Relaxed structures from a DFT study of the etch step ClF3(g) → ClF2 (on 1 In and 1 O) + F (on 2 In) (ClF3 breaking its Cl-F bond) on bare bixbyite In2O3(111)

They can include metastable forms, forms that only their symmetry keeps from distorting, and reference structures, such as a clean host or a free molecule. Many lattices were held, and may come from another functional. Learned potentials proposed many of the starting structures, and made any amorphous part.

A slab (1 Cl, 3 F, 48 In and 72 O atoms), relaxed in r2SCAN+rVV10 with the first 40 atoms held:
124
Lattice="14.3236 0 0 -7.1618 12.4046 0 0 0 25" pbc="T T F"
O -0.072 6.263 6
O 1.769 9.211 6
O -1.705 9.331 6
O 3.417 6.011 6.369
O -3.668 6.436 6.37
O 0.243 12.359 6.369
O 10.505 0.03 6.508
O 8.788 2.981 6.468
O 1.933 3.287 6.508
O 5.347 3.3 6.468
O 7.343 6.12 6.468
O 9.039 9.083 6.508
In -0.003 8.268 6.784
In 6.966 1.944 6.857
In 9.152 5.06 6.857
In 5.36 5.396 6.857
In -1.804 5.543 6.966
In 3.259 8.071 6.965
In -1.463 11.191 6.966
In 10.611 2.016 7.104
In 3.6 2.203 7.105
In 1.517 5.307 7.093
In 7.267 8.181 7.105
In -3.327 8.433 7.094
In 1.802 11.065 7.093
In 0.326 2.225 7.333
In -5.4 11.005 7.333
In 5.066 11.575 7.333
O 1.904 0.682 7.372
O 12.775 1.308 7.37
O 6.798 10.41 7.373
O 5.116 0.781 7.595
O 11.085 4.04 7.595
O 5.277 7.579 7.595
O -0.346 4.232 7.854
O 3.665 9.989 7.854
O -3.326 10.585 7.854
O 1.596 7.308 8.069
O -1.633 7.364 8.07
O 0.03 10.133 8.069
O 7.232 2.19 8.974
O 5.461 5.054 8.96
O 8.806 5.139 8.973
O 10.515 1.819 9.248
O 3.462 2.38 9.236
O 7.49 8.2 9.241
O 1.928 4.866 9.365
O -3.917 8.293 9.372
O 1.987 11.651 9.394
O 0.299 1.983 9.48
O -5.598 11.134 9.475
O 5.284 11.678 9.482
In 2.047 0.82 9.838
In 5.359 1.289 9.771
In 10.52 3.982 9.779
In 5.604 7.117 9.763
In 12.574 1.355 9.854
In 6.854 10.214 9.851
In -0.004 4.136 9.975
In 7.164 4.124 10.004
In -3.58 10.334 9.983
In 3.578 10.325 9.982
In 1.735 6.91 10.123
In -2.051 7.439 10.123
In 0.305 10.458 10.125
In 8.727 1.149 10.248
In 3.789 4.283 10.186
In 8.969 6.976 10.21
O -0.314 6.28 10.497
O 1.867 8.991 10.499
O -1.564 9.526 10.501
O -1.932 3.403 10.606
O 5.179 9.021 10.594
O -3.238 12.373 10.591
O 10.85 5.882 10.726
O 3.795 6.455 10.726
O 6.851 0.062 10.751
O 5.49 3.127 10.978
O 7.1 6.067 11.01
O 8.873 3.205 11.066
O 1.615 0.871 11.884
O 12.657 0.978 11.928
O 7.114 10.539 11.91
O 0.364 4.04 12.101
O -3.851 10.08 12.103
O 3.489 10.663 12.11
O 3.224 4.223 12.357
O 9.2 7.486 12.369
O 9.079 0.725 12.454
In -0.332 6.046 12.641
O 1.542 6.954 12.606
O -1.915 7.574 12.609
In 2.082 9.087 12.645
In -1.776 9.651 12.646
O 0.359 10.262 12.616
In 7.043 0.054 12.893
In -1.446 2.971 12.859
In 10.711 6.055 12.863
In 3.704 6.248 12.865
In 5.353 9.585 12.882
In -3.844 12.221 12.882
In 11.046 0.142 13.037
In 1.811 2.705 12.987
In 8.619 9.469 13.016
In 5.116 3.205 13.09
In 7.348 6.314 13.123
In 8.833 2.864 13.223
In 7.16 12.384 13.205
O 6.856 2.1 13.383
O -1.94 4.962 13.447
O 8.969 4.971 13.504
O 5.52 5.28 13.496
O 3.807 8.231 13.479
O -1.899 11.556 13.49
O 3.639 1.811 13.605
O 6.911 8.304 13.616
O 10.974 2.284 13.744
O 0.097 1.981 13.955
O -5.464 11.323 13.99
O 5.382 11.447 13.999
F 8.873 2.333 15.31
Cl 10.848 2.655 15.669
F 12.521 2.89 15.75
F 10.679 2.986 17.372

A slab (1 Cl, 3 F, 48 In and 72 O atoms), relaxed in r2SCAN+rVV10 with the first 40 atoms held:
124
Lattice="14.3236 0 0 -7.1618 12.4046 0 0 0 25" pbc="T T F"
O -0.072 6.263 6
O 1.769 9.211 6
O -1.705 9.331 6
O 3.417 6.011 6.369
O -3.668 6.436 6.37
O 0.243 12.359 6.369
O 10.505 0.03 6.508
O 8.788 2.981 6.468
O 1.933 3.287 6.508
O 5.347 3.3 6.468
O 7.343 6.12 6.468
O 9.039 9.083 6.508
In -0.003 8.268 6.784
In 6.966 1.944 6.857
In 9.152 5.06 6.857
In 5.36 5.396 6.857
In -1.804 5.543 6.966
In 3.259 8.071 6.965
In -1.463 11.191 6.966
In 10.611 2.016 7.104
In 3.6 2.203 7.105
In 1.517 5.307 7.093
In 7.267 8.181 7.105
In -3.327 8.433 7.094
In 1.802 11.065 7.093
In 0.326 2.225 7.333
In -5.4 11.005 7.333
In 5.066 11.575 7.333
O 1.904 0.682 7.372
O 12.775 1.308 7.37
O 6.798 10.41 7.373
O 5.116 0.781 7.595
O 11.085 4.04 7.595
O 5.277 7.579 7.595
O -0.346 4.232 7.854
O 3.665 9.989 7.854
O -3.326 10.585 7.854
O 1.596 7.308 8.069
O -1.633 7.364 8.07
O 0.03 10.133 8.069
O 7.227 2.188 8.971
O 5.448 5.053 8.956
O 8.803 5.172 8.952
O 10.517 1.842 9.246
O 3.471 2.366 9.246
O 7.486 8.209 9.237
O 1.931 4.858 9.367
O -3.921 8.297 9.365
O 1.989 11.651 9.378
O 0.271 1.965 9.5
O -5.597 11.136 9.478
O 5.282 11.684 9.496
In 5.388 1.258 9.807
In 10.523 4.003 9.759
In 5.594 7.121 9.758
In 6.853 10.218 9.847
In 2.045 0.822 9.85
In 12.535 1.338 9.93
In 0.002 4.128 9.967
In 7.15 4.145 9.963
In -3.582 10.335 9.983
In 3.57 10.317 9.975
In 1.741 6.902 10.123
In -2.044 7.446 10.111
In 0.308 10.461 10.141
In 8.734 1.165 10.222
In 3.791 4.264 10.194
In 8.965 6.986 10.195
O -0.316 6.271 10.499
O 1.883 8.97 10.488
O -1.582 9.521 10.486
O -1.93 3.408 10.618
O 5.185 9.019 10.59
O -3.238 12.369 10.606
O 10.859 5.892 10.713
O 3.8 6.433 10.733
O 6.905 0.071 10.832
O 5.509 3.119 10.987
O 8.847 3.311 11.012
O 7.092 6.081 10.998
O 1.599 0.86 11.897
O 7.1 10.553 11.91
O 12.468 1.014 12.05
O 0.382 4.037 12.101
O -3.849 10.083 12.114
O 3.479 10.616 12.088
O 9.218 0.973 12.327
O 3.237 4.191 12.366
O 9.194 7.495 12.357
O 0.351 10.188 12.5
In -0.336 6.04 12.637
O 1.546 6.927 12.619
O -1.913 7.563 12.634
In -1.768 9.66 12.635
In 2.086 9.064 12.659
In -1.406 2.97 12.82
In 10.719 6.079 12.837
In 3.712 6.215 12.869
In 5.348 9.562 12.868
In -3.808 12.208 12.905
In 1.817 2.683 12.995
In 8.615 9.486 13.014
In 0.109 12.359 13.042
In 8.706 2.941 13.12
In 5.128 3.153 13.092
In 7.341 6.328 13.101
In 3.703 12.382 13.211
In 7.115 12.377 13.219
O 6.861 2.037 13.447
O -1.963 4.918 13.435
O 8.984 4.99 13.504
O 5.544 5.241 13.49
O 3.82 8.195 13.475
O -1.83 11.559 13.48
O 3.632 1.794 13.639
O 6.918 8.308 13.618
O 0.082 1.978 13.963
O -5.473 11.335 13.992
O 5.367 11.399 14.019
O 11.046 2.251 14.102
F 1.848 11.787 14.329
F 8.954 2.608 15.288
Cl 10.85 2.752 15.602
F 12.506 2.9 15.957

A slab (1 Cl, 3 F, 48 In and 72 O atoms), relaxed in r2SCAN+rVV10 with the first 40 atoms held:
124
Lattice="14.3236 0 0 -7.1618 12.4046 0 0 0 25" pbc="T T F"
O -0.072 6.263 6
O 1.769 9.211 6
O -1.705 9.331 6
O 3.417 6.011 6.369
O -3.668 6.436 6.37
O 0.243 12.359 6.369
O 10.505 0.03 6.508
O 8.788 2.981 6.468
O 1.933 3.287 6.508
O 5.347 3.3 6.468
O 7.343 6.12 6.468
O 9.039 9.083 6.508
In -0.003 8.268 6.784
In 6.966 1.944 6.857
In 9.152 5.06 6.857
In 5.36 5.396 6.857
In -1.804 5.543 6.966
In 3.259 8.071 6.965
In -1.463 11.191 6.966
In 10.611 2.016 7.104
In 3.6 2.203 7.105
In 1.517 5.307 7.093
In 7.267 8.181 7.105
In -3.327 8.433 7.094
In 1.802 11.065 7.093
In 0.326 2.225 7.333
In -5.4 11.005 7.333
In 5.066 11.575 7.333
O 1.904 0.682 7.372
O 12.775 1.308 7.37
O 6.798 10.41 7.373
O 5.116 0.781 7.595
O 11.085 4.04 7.595
O 5.277 7.579 7.595
O -0.346 4.232 7.854
O 3.665 9.989 7.854
O -3.326 10.585 7.854
O 1.596 7.308 8.069
O -1.633 7.364 8.07
O 0.03 10.133 8.069
O 7.217 2.201 8.966
O 5.451 5.05 8.967
O 8.806 5.16 8.965
O 10.52 1.815 9.241
O 3.47 2.384 9.243
O 7.49 8.202 9.241
O 1.928 4.864 9.38
O -3.916 8.298 9.378
O 1.979 11.642 9.372
O 0.301 1.983 9.481
O -5.597 11.142 9.477
O 5.284 11.677 9.478
In 5.35 1.287 9.767
In 10.527 3.99 9.765
In 5.601 7.121 9.763
In 6.856 10.217 9.844
In 2.041 0.828 9.852
In 12.575 1.35 9.87
In -0.007 4.13 9.988
In 7.16 4.137 9.99
In -3.581 10.338 9.985
In 3.579 10.337 9.985
In 1.736 6.911 10.124
In -2.049 7.442 10.125
In 0.305 10.456 10.125
In 8.716 1.146 10.2
In 3.788 4.276 10.212
In 8.971 6.981 10.211
O -0.312 6.281 10.502
O 1.876 8.992 10.502
O -1.568 9.529 10.497
O -1.939 3.398 10.607
O 5.181 9.024 10.594
O -3.253 12.378 10.6
O 6.824 0.059 10.732
O 10.852 5.884 10.734
O 3.798 6.454 10.736
O 5.512 3.114 11.011
O 8.867 3.234 11.006
O 7.097 6.073 11.012
O 1.625 0.904 11.908
O 12.703 0.945 11.929
O 7.131 10.542 11.901
O 0.337 4.03 12.119
O -3.84 10.091 12.115
O 3.508 10.677 12.113
O 9.043 0.709 12.329
O 3.232 4.22 12.377
O 9.201 7.49 12.376
In -0.329 6.041 12.644
O 1.545 6.963 12.623
O -1.908 7.586 12.614
In 2.094 9.107 12.646
In -1.764 9.668 12.64
O 0.362 10.264 12.6
In 7.075 0.079 12.876
In -1.534 2.954 12.892
In 10.721 6.065 12.871
In 3.703 6.243 12.87
In 5.362 9.602 12.863
In -3.834 12.241 12.884
In 1.794 2.725 13.022
In 8.624 9.482 13.018
In 11.017 0.182 13.056
In 8.962 2.873 13.113
In 5.17 3.199 13.12
In 7.351 6.324 13.119
In 14.321 0 13.195
O 6.981 2.145 13.518
O -1.937 4.98 13.484
O 8.972 4.972 13.518
O 5.528 5.283 13.518
O 3.821 8.231 13.48
O -1.874 11.592 13.476
O 3.66 1.832 13.629
O 10.896 2.26 13.643
O 6.915 8.315 13.627
O 0.06 2.004 13.999
O -5.457 11.342 13.991
O 5.404 11.443 14.003
F 2.558 11.91 14.937
F 3.617 9.869 15.504
Cl 3.658 11.296 16.287
F 4.649 10.632 17.453

A slab (1 Cl, 3 F, 48 In and 72 O atoms), relaxed in r2SCAN+rVV10 with the first 40 atoms held:
124
Lattice="14.3236 0 0 -7.1618 12.4046 0 0 0 25" pbc="T T F"
O -0.072 6.263 6
O 1.769 9.211 6
O -1.705 9.331 6
O 3.417 6.011 6.369
O -3.668 6.436 6.37
O 0.243 12.359 6.369
O 10.505 0.03 6.508
O 8.788 2.981 6.468
O 1.933 3.287 6.508
O 5.347 3.3 6.468
O 7.343 6.12 6.468
O 9.039 9.083 6.508
In -0.003 8.268 6.784
In 6.966 1.944 6.857
In 9.152 5.06 6.857
In 5.36 5.396 6.857
In -1.804 5.543 6.966
In 3.259 8.071 6.965
In -1.463 11.191 6.966
In 10.611 2.016 7.104
In 3.6 2.203 7.105
In 1.517 5.307 7.093
In 7.267 8.181 7.105
In -3.327 8.433 7.094
In 1.802 11.065 7.093
In 0.326 2.225 7.333
In -5.4 11.005 7.333
In 5.066 11.575 7.333
O 1.904 0.682 7.372
O 12.775 1.308 7.37
O 6.798 10.41 7.373
O 5.116 0.781 7.595
O 11.085 4.04 7.595
O 5.277 7.579 7.595
O -0.346 4.232 7.854
O 3.665 9.989 7.854
O -3.326 10.585 7.854
O 1.596 7.308 8.069
O -1.633 7.364 8.07
O 0.03 10.133 8.069
O 7.225 2.163 8.984
O 5.461 5.045 8.964
O 8.801 5.155 8.962
O 10.52 1.815 9.244
O 3.479 2.377 9.241
O 7.495 8.207 9.244
O 1.93 4.865 9.37
O -3.897 8.305 9.388
O 1.982 11.658 9.363
O 0.305 1.984 9.478
O -5.597 11.141 9.478
O 5.275 11.678 9.48
In 2.046 0.829 9.846
In 5.368 1.274 9.789
In 10.531 3.989 9.764
In 5.608 7.124 9.763
In 12.578 1.355 9.868
In 6.85 10.22 9.853
In -0.001 4.132 9.99
In 7.165 4.13 9.994
In -3.58 10.34 9.986
In 3.57 10.345 9.998
In 1.731 6.914 10.131
In -2.039 7.44 10.137
In 0.288 10.505 10.067
In 8.732 1.149 10.247
In 3.792 4.275 10.194
In 8.975 6.981 10.212
O -0.311 6.277 10.501
O 1.79 9.036 10.547
O -1.933 3.403 10.604
O 5.165 9.03 10.593
O -1.523 9.55 10.551
O -3.242 12.371 10.586
O 10.845 5.88 10.722
O 3.801 6.462 10.713
O 6.856 0.03 10.836
O 5.518 3.106 11.002
O 8.875 3.24 11.017
O 7.101 6.073 11.012
O 1.636 0.903 11.902
O 12.713 0.951 11.921
O 7.124 10.539 11.906
O 0.351 4.034 12.118
O -3.859 10.09 12.105
O 3.469 10.666 12.134
O 9.065 0.712 12.36
O 3.249 4.211 12.358
O 9.207 7.496 12.369
O 1.588 6.912 12.547
O -1.931 7.569 12.551
In -0.314 6.052 12.657
In 2.155 9.021 12.662
In -1.827 9.64 12.672
In -1.513 2.963 12.892
In 10.73 6.066 12.866
In 3.738 6.225 12.855
In 5.368 9.607 12.899
In -3.833 12.247 12.882
In 7.084 0.178 13.03
In 1.806 2.725 13.018
In 8.618 9.483 13.026
In 11.041 0.193 13.059
In 8.992 2.903 13.134
In 5.17 3.22 13.114
In 7.366 6.331 13.123
O 0.362 10.022 13.113
In 14.32 0.002 13.204
O -1.869 11.583 13.416
O 6.998 2.24 13.518
O -1.921 4.988 13.475
O 8.992 4.992 13.528
O 5.549 5.288 13.51
O 3.871 8.196 13.486
O 3.678 1.832 13.62
O 10.918 2.269 13.637
O 6.927 8.316 13.634
O 0.077 2.006 13.991
O -5.454 11.346 13.985
O 5.387 11.456 13.991
F 0.875 11.968 14.892
F 0 8.342 15.041
Cl 0.41 10.039 15.072
F 0.453 10.032 16.801

A slab (1 Cl, 3 F, 48 In and 72 O atoms), relaxed in r2SCAN+rVV10 with the first 40 atoms held:
124
Lattice="14.3236 0 0 -7.1618 12.4046 0 0 0 25" pbc="T T F"
O -0.072 6.263 6
O 1.769 9.211 6
O -1.705 9.331 6
O 3.417 6.011 6.369
O -3.668 6.436 6.37
O 0.243 12.359 6.369
O 10.505 0.03 6.508
O 8.788 2.981 6.468
O 1.933 3.287 6.508
O 5.347 3.3 6.468
O 7.343 6.12 6.468
O 9.039 9.083 6.508
In -0.003 8.268 6.784
In 6.966 1.944 6.857
In 9.152 5.06 6.857
In 5.36 5.396 6.857
In -1.804 5.543 6.966
In 3.259 8.071 6.965
In -1.463 11.191 6.966
In 10.611 2.016 7.104
In 3.6 2.203 7.105
In 1.517 5.307 7.093
In 7.267 8.181 7.105
In -3.327 8.433 7.094
In 1.802 11.065 7.093
In 0.326 2.225 7.333
In -5.4 11.005 7.333
In 5.066 11.575 7.333
O 1.904 0.682 7.372
O 12.775 1.308 7.37
O 6.798 10.41 7.373
O 5.116 0.781 7.595
O 11.085 4.04 7.595
O 5.277 7.579 7.595
O -0.346 4.232 7.854
O 3.665 9.989 7.854
O -3.326 10.585 7.854
O 1.596 7.308 8.069
O -1.633 7.364 8.07
O 0.03 10.133 8.069
O 7.223 2.196 8.97
O 5.456 5.052 8.966
O 8.806 5.15 8.97
O 10.517 1.814 9.245
O 3.468 2.384 9.241
O 7.49 8.201 9.244
O 1.932 4.868 9.374
O -3.917 8.295 9.379
O 1.98 11.648 9.384
O 0.312 1.989 9.475
O -5.599 11.14 9.479
O 5.283 11.675 9.474
In 5.351 1.291 9.766
In 12.585 1.355 9.837
In 10.521 3.983 9.773
In 5.603 7.121 9.766
In 2.045 0.826 9.852
In 6.853 10.216 9.854
In 0.001 4.137 9.98
In 7.161 4.13 9.998
In -3.582 10.337 9.985
In 3.579 10.332 9.982
In 1.738 6.913 10.124
In -2.05 7.44 10.126
In 0.303 10.459 10.125
In 8.719 1.147 10.228
In 3.789 4.281 10.206
In 8.97 6.977 10.213
O -0.312 6.284 10.5
O 1.871 8.995 10.5
O -1.568 9.531 10.499
O -1.93 3.403 10.589
O 5.179 9.023 10.598
O -3.247 12.376 10.599
O 6.83 0.064 10.74
O 10.85 5.879 10.736
O 3.798 6.456 10.734
O 5.502 3.119 11.002
O 8.865 3.218 11.035
O 7.101 6.068 11.016
O 1.628 0.9 11.907
O 12.748 0.945 11.885
O 7.124 10.537 11.912
O 0.349 4.038 12.108
O -3.847 10.087 12.112
O 3.499 10.683 12.108
O 9.042 0.689 12.401
O 3.23 4.227 12.377
O 9.201 7.481 12.381
In -0.329 6.048 12.644
O 1.545 6.962 12.614
O -1.914 7.583 12.609
In 2.089 9.103 12.642
In -1.77 9.663 12.641
O 0.356 10.263 12.614
In -1.498 2.967 12.845
In 7.044 0.082 12.88
In 10.72 6.055 12.871
In 3.707 6.256 12.871
In 5.354 9.606 12.889
In -3.841 12.237 12.887
In 11.067 0.2 12.984
In 1.798 2.724 13.02
In 8.621 9.476 13.019
In 5.15 3.208 13.113
In 7.355 6.319 13.125
In 8.94 2.858 13.169
In -7.162 12.403 13.202
O 6.939 2.143 13.474
O -1.929 4.981 13.489
O 8.978 4.966 13.55
O 5.527 5.289 13.517
O 3.811 8.243 13.483
O -1.891 11.58 13.486
O 3.653 1.83 13.63
O 10.939 2.28 13.55
O 6.915 8.311 13.629
O 0.063 2.01 13.988
O -5.461 11.336 13.994
O 5.377 11.468 13.994
F 8.953 2.153 15.553
F 10.834 0.794 15.956
Cl 10.533 2.323 16.39
F 12.035 2.37 17.145
